Simulation summary

With r2SCAN+SOC, we obtain for monoclinic Al2H8Sr [C2/m] a r2SCAN gap with the coupling of 4.00 eV.